When Tl2CdO4 [Fd-3m] is calculated with r²SCAN, the magnetization M is 0.00 μ_B/atom. When CuMnOF2 [C2] is calculated with r2SCAN+rVV10, the magnetization M is 0.80 μ_B/atom. We ran r²SCAN on CsLiSnAs2 [I-4m2] and found that its magnetization M is 0.00 μ_B/atom. When TlFeS2 [I-42d] is calculated with r²SCAN, the magnetization M is 0.00 μ_B/atom. When Li3FeCr3O8 [C2/m] is calculated with r2SCAN+U (remark: the magnetic order is undecided), the magnetization M is 0.00 μ_B/atom. When Ge2AsNCl2 [Pc] is calculated with rev-vdW-DF2, the magnetization M is 0.00 μ_B/atom. When AgBa2TaO6 [Fm-3m] is calculated with r²SCAN, the magnetization M is 0.00 μ_B/atom. We ran PBE on Sr7UGe8 [Cmm2] and found that its magnetization M is 0.00 μ_B/atom. We ran r2SCAN+rVV10 on sodium cyanide (NaCN) [Imm2] and found that its magnetization M is 0.00 μ_B/atom. When Fr3AuSn4 [Pmmn] is calculated with r²SCAN, the magnetization M is 0.00 μ_B/atom. We ran r2SCAN+U on LiMn2BO6 [Fdd2] and found that its magnetization M is 0.00 μ_B/atom. When CoNiAlSi [P21] is calculated with r²SCAN, the magnetization M is 0.00 μ_B/atom. We ran r2SCAN+rVV10 on TiSiAs [C2/m] and found that its magnetization M is 0.00 μ_B/atom. When Ba2YbSbO6 [Fm-3m] is calculated with r²SCAN, the magnetization M is 0.00 μ_B/atom. We ran r2SCAN+rVV10 on trivanadium tetrasulfide (V3S4) [C2/m] and found that its magnetization M is 0.00 μ_B/atom. When Ca2PF [R-3m] is calculated with r²SCAN, the magnetization M is 0.00 μ_B/atom. We ran r²SCAN on RbYbLuF6 [I4mm] (remark: the magnetic order is undecided) and found that its magnetization M is 0.02 μ_B/atom. When TlMgAlF6 [F-43m] is calculated with r²SCAN, the magnetization M is 0.00 μ_B/atom. When RbAg2F7 [Pnma] is calculated with r²SCAN, the magnetization M is 0.00 μ_B/atom. When Gd(OH)Se [P21/m] is calculated with r2SCAN+rVV10, the magnetization M is 0.00 μ_B/atom. We ran r2SCAN+rVV10 on EuB2O3F2 [P31m] (remark: the magnetic order is undecided) and found that its magnetization M is 0.88 μ_B/atom. When LiLu2O3(OH) [R3m] is calculated with PBE0, the magnetization M is 0.00 μ_B/atom. We ran PBE on ZrIrGa [P-62m] and found that its magnetization M is 0.00 μ_B/atom. We ran PBE on LaRe2P2 [I4/mmm] and found that its magnetization M is 0.00 μ_B/atom.